the formation of [Ga(C2H4NO2)3] and 2 H2O from [Ga(C2H4NO2)2(H2O)2]⁺ and C2H4NO2⁻ in aqueous solution (ligand, in any protonation state: glycinate) was studied in ωB97M-V/SMD//B3LYP-D4 with 12 explicit outer waters (remark: this method missed its lab check; the method's mean absolute error on like measurements is 2.5 log units), where its binding constant expressed as log10 K at 25 °C equals 9.1 and its standard free energy of reaction (ΔG°_r, 25 °C) equals -51.9 kJ mol⁻¹.
Within PBE0-D3(BJ)/SMD//B3LYP-D4 with no outer waters, the aqueous equilibrium [Ce(H2O)8]³⁺ + C4H2O4²⁻ ⇌ [Ce(C4H2O4)(H2O)8]⁺ (ligand, in any protonation state: maleate) (remark: the same calculation in ωB97M-V/SMD missed its lab check; the method's mean absolute error on like measurements is 10.0 log units) is found to have a binding constant expressed as log10 K at 25 °C of 11.0.
Within ωB97M-V/C-PCM//B3LYP-D4 with no outer waters, the reaction [Cr(C2H8NO)(OH)(H2O)4]³⁺ + C2H7NO ⇌ [Cr(C2H7NO)(C2H8NO)(OH)(H2O)2]³⁺ + 2 H2O in aqueous solution (ligand, in any protonation state: ethanolamine) (remark: the same calculation in ωB97M-V/SMD missed its lab check) is found to have a binding constant expressed as log10 K at 25 °C of 10.3.
the reaction [Cr(H2O)6]³⁺ + C10H12N2O8⁴⁻ = [Cr(C10H12N2O8)]⁻ + 6 H2O in water (ligand, in any protonation state: ethylenediaminetetraacetate) was studied in r²SCAN-D4/SMD//B3LYP-D4 with no outer waters (remark: the same calculation in ωB97M-V/SMD missed its lab check; the method's mean absolute error on like measurements is 10.1 log units), where its binding constant expressed as log10 K at 25 °C equals 72.7.
C2O4²⁻ binding to [Ce(H2O)8]³⁺ in water to give [Ce(C2O4)(H2O)7]⁺ with release of H2O (ligand, in any protonation state: oxalate) was studied in PBE0-D3(BJ)/SMD//B3LYP-D4 with no outer waters (remark: the same calculation in ωB97M-V/SMD missed its lab check; the method's mean absolute error on like measurements is 10.0 log units), where its binding constant expressed as log10 K at 25 °C equals 13.0.
the reaction [Ce(H2O)8]³⁺ + C2H6O2 ⇌ [Ce(C2H6O2)(H2O)6]³⁺ + 2 H2O in aqueous solution (ligand, in any protonation state: ethylene glycol) was studied in ωB97M-V/SMD//B3LYP-D4 with 12 explicit outer waters (remark: this method missed its lab check; the method's mean absolute error on like measurements is 2.5 log units), where its binding constant expressed as log10 K at 25 °C equals 2.8 and its standard free energy of reaction (ΔG°_r, 25 °C) equals -15.9 kJ mol⁻¹.
Within ωB97M-V/SMD//B3LYP-D4 with 12 explicit outer waters plus a DLPNO-CCSD(T) correction found without them, the aqueous equilibrium [Ir(H2O)6]³⁺ + C5H7O2⁻ ⇌ [Ir(C5H7O2)(H2O)4]²⁺ + 2 H2O (ligand, in any protonation state: acetylacetonate) (remark: the same calculation in ωB97M-V/SMD missed its lab check; the method's mean absolute error on like measurements is 2.3 log units) is found to have a binding constant expressed as log10 K at 25 °C of 16.8.
the ligand exchange [Ba(H2O)9]²⁺ + C4H4O6²⁻ ⇄ [Ba(C4H4O6)(H2O)6]⁰ + 3 H2O in aqueous medium (ligand, in any protonation state: L-tartrate) was studied in PBE0-D3(BJ)/SMD//B3LYP-D4 with 12 explicit outer waters (remark: the same calculation in ωB97M-V/SMD missed its lab check; the method's mean absolute error on like measurements is 3.3 log units), where its binding constant expressed as log10 K at 25 °C equals 6.0.